Formula; Space group; Functional; Remark; Result
Pd3AgAu2 intermetallic; Cmmm; DFT (r2SCAN); -; N(E_F) 0.45 per eV per atom
MnK2Br2Cl2; Immm; r2SCAN+U+rVV10; -; "DOS effective mass m_d* of the conduction band 0.94 m₀; N_C (300 K) 2.3e+19 cm⁻³; gap to the next-higher conduction band in the same spin channel 0.37 eV; effective hole mass 1.6 m₀; density of states effective mass of holes 3.9 m₀; N_v at room temperature 2e+20 cm⁻³"
Be; Im-3m; DFT (r2SCAN); -; "bare plasma frequency ω_pl 7.43 eV; rms Fermi velocity ⟨v_F²⟩^(1/2) 12.1 ×10⁵ m/s; resistivity–mean free path product (ρλ) 11.2 ×10⁻¹⁶ Ω m²"
PON; Cc; DFT (r2SCAN); -; "average Bader volume of P 3.0 Å3; average Bader volume of O 14.3 Å3; average Bader volume of N 17.3 Å3"
Ta2V3Rh intermetallic; P63/mmc; DFT (r2SCAN); -; "stiffness matrix element C11 347 GPa; stiffness matrix element C12 162 GPa; stiffness matrix element C13 168 GPa; stiffness matrix element C33 387 GPa; stiffness matrix element C44 94.3 GPa"
Gd2Ag intermetallic; I4/mmm; DFT (r2SCAN); -; net magnetization 5.35 μ_B/atom
francium mercury fluoride FrHg3F9; P6/mmm; DFT (r2SCAN); -; "main component V_zz of the EFG tensor at Fr 7.83 ×10²¹ V/m²; EFG asymmetry (Fr) 0.00"
TiTaWMo; F-43m; DFT (r2SCAN); -; ΔH_f -0.04 eV atom⁻¹
Ba2Mg3Pt2 intermetallic; C2/m; DFT (r2SCAN); -; "hyperbolic spectral bandwidth Δ(ħω) 0.00 eV; mean imaginary dielectric constant ε₂ due to interband transitions at wavelengths of 800 to 2500 nm 35"
Nb2V3Mo; R-3m; DFT (r2SCAN); -; "unscreened plasma energy of the conduction electrons 3.32 eV; minimum unscreened plasma energy over polarizations 3.02 eV; lowest-energy plasmon 10.28 eV; percentage of solar radiation absorbed by an opaque slab 38 %; visible light transmittance of a 10 nm film 11 %; hyperbolic spectral bandwidth Δ(ħω) 0.00 eV"
YMg6Ag4 intermetallic; P-6m2; DFT (r2SCAN); metallic, and in good metals electrons carry most of the heat; "B/G 3.34; speed of longitudinal sound waves 4.14 km s⁻¹; speed of sound (transverse waves) 1.92 km s⁻¹; Debye velocity 2.16 km s⁻¹; characteristic Debye temperature Θ 233 K; κ_min 0.59 W m-1 K-1"
Ti3Ta2C4; C2/m; DFT (r2SCAN); -; "main component V_zz of the EFG tensor at Ta -23.4 ×10²¹ V/m²; EFG asymmetry (Ta) 0.24; abs(C_Q) for Ta 1791 MHz; frequency of the uppermost Ta NQR line 382 MHz"
Sc4Zn2GaAl; R-3m; DFT (r2SCAN); -; "hyperbolic spectral bandwidth Δ(ħω) 0.00 eV; mean imaginary dielectric constant ε₂ due to interband transitions at wavelengths of 800 to 2500 nm 18"
MgFe5 intermetallic; F-43m; DFT (r2SCAN); -; Fe 3d PDOS at E_F (states/eV/Fe atom) 1.34
calcium silver gold silicide CaAgAuSi2; I-4m2; DFT (r2SCAN); -; N(E_F) 0.26 per eV per atom
Cu2Sn3 intermetallic; P63/mmc; DFT (r2SCAN); metallic, and in good metals electrons carry most of the heat; "B/G 2.95; speed of longitudinal sound waves 3.82 km s⁻¹; speed of sound (transverse waves) 1.85 km s⁻¹; Debye velocity 2.08 km s⁻¹; characteristic Debye temperature Θ 225 K; κ_min 0.56 W m-1 K-1"
YPt2Au3 intermetallic; Imm2; DFT (r2SCAN); -; Fermi-level density of states g(E_F) in the presence of SOC 0.27 per eV per atom
cesium thallium chromium chloride CsTl2CrCl6; P21/c; r2SCAN+U+rVV10; -; "E_VBM − E_VBM(opposite spin) 0.15 eV; opposite-spin conduction band edge above the CBM 1.15 eV"
iron cobalt gallium germanide FeCoGaGe; F-43m; DFT (r2SCAN); -; largest sphere-integrated spin magnetic moment 1.73 μ_B
Cs4ThSe4; C2/m; r2SCAN+rVV10; -; "main component V_zz of the EFG tensor at Th 29.4 ×10²¹ V/m²; EFG asymmetry (Th) 0.98; abs(C_Q) for Th 2211 MHz; frequency of the uppermost Th NQR line 587 MHz"
HfZrIr2Sb2; Pm; r2SCAN shifted to the HSE06 gap; -; "calculated onset–gap separation (E_onset − E_gap) 0.04 eV; direct optical absorption onset E_onset at 10 μm⁻¹ 2.72 eV; optical absorption coefficient for vertical transitions at a wavelength of 589 nm 1.4 per μm; ideal solar cell efficiency for a 0.5 μm thick absorber with direct absorption only 20.5 %"
CsYSe2O6; Pa-3; DFT (r2SCAN); -; splitting of the top two valence bands 0.32 eV
strontium rhodium zinc germanide Sr2RhZn3Ge4; P-4m2; DFT (r2SCAN); -; "Sr 4d PDOS at E_F (states/eV/Sr atom) 0.42; Rh 4d PDOS at E_F (states/eV/Rh atom) 1.00; Zn 3d PDOS at E_F (states/eV/Zn atom) 0.018; Ge 4s PDOS at E_F (states/eV/Ge atom) 0.069; Ge 4p PDOS at E_F (states/eV/Ge atom) 0.47"
ordered YTe0.75S0.25; Cmmm; r2SCAN+rVV10; -; "hyperbolic spectral bandwidth Δ(ħω) 0.00 eV; mean imaginary dielectric constant ε₂ due to interband transitions at wavelengths of 800 to 2500 nm 20"
Sn2Fe10NiBa2O22; P-3m1; r2SCAN+U; -; "N_v at room temperature 1.7e+20 cm⁻³; energy offset ΔE to the next same-spin valence band 0.00 eV; separation of the valence-band edges of the two spin channels 0.00 eV"
Y6TiBi2; P-62m; r2SCAN+rVV10; -; "Ti-projected spin moment magnitude from a calculation with spin-orbit coupling 1.43 μ_B; total spin moment (SOC included) 0.37 μB per formula unit"
NaPaI4; C2/m; r2SCAN+rVV10; -; "average Bader volume of Na 9.8 Å3; average Bader volume of Pa 24.8 Å3; average Bader volume of I 50.3 Å3"
CuGd3GeS7; P63; hybrid DFT (HSE06); -; calculated minimum vertical gap between the valence and conduction bands 2.88 eV
Zn2PtIr2MgY3; Amm2; DFT (r2SCAN); -; "modulus of rigidity (G) 36.9 GPa; E 99.7 GPa; Poisson's coefficient ν 0.35; crystallographic density D_x 9.44 g cm⁻³; B 110 GPa; universal anisotropy index A^U 0.60"
Mg3Pd4Sn; I4/mmm; DFT (r2SCAN); metallic, and in good metals electrons carry most of the heat; "B/G 3.29; speed of longitudinal sound waves 4.49 km s⁻¹; speed of sound (transverse waves) 2.09 km s⁻¹; Debye velocity 2.35 km s⁻¹; characteristic Debye temperature Θ 276 K; κ_min 0.75 W m-1 K-1"
Hf2AlSn3 intermetallic; Amm2; DFT (r2SCAN); -; "R(450 nm) 54 %; R(550 nm) 52 %; R(633 nm) 53 %; R(650 nm) 53 %"
C7H3N2O6Rb; C2/c; r2SCAN+rVV10; -; ΔH_f -0.42 eV atom⁻¹